{"formula": "α-cristobalite SiO₂(101) with 4.9 single Si-OH groups per nm²", "case": "reaction O-SiPh(OMe)2* + H2O → O-SiPh(OH)(OMe)* + MeOH (co-reactant's ligand exchange; following O-H* + SiPh(OMe)3 → O-SiPh(OMe)2* + MeOH; the grafted Si is bonded to one O of the surface), 1.63 nm² surface cell", "xc": "r²SCAN+rVV10", "length of the newly formed Si-O bond in the product [angstrom]": 1.63, "length of the newly formed H-O bond in the product [angstrom]": 0.98}